Σ9 (771)/(-5-57)[1-10] asymmetric tilt grain boundary in diamond-cubic Si | PBEsol (remark: from thin grains and few k-points, so it can be tenths of an eV off; the two grains' band edges are offset, which narrows the gap; a lower structure may exist; may depend on the cell's size) | highest occupied state energy referenced to the bulk valence-band maximum -0.08 eV | lowest unoccupied level with respect to the bulk conduction band bottom 0.05 eV